| crystal | symmetry | system | theory | DOS near E<sub>F</sub> (about ±0.2 eV) [states/eV per atom] | strain-induced change in total energy [meV atom⁻¹] | average in-plane normal stress (+ tensile, − compressive) [GPa] |
|---|---|---|---|---|---|---|
| barium antimonate | P4/mmm, No. 123 | -2% biaxial strain in the (001) plane | MS1 | 0.197 | 12.52 | -7.016 |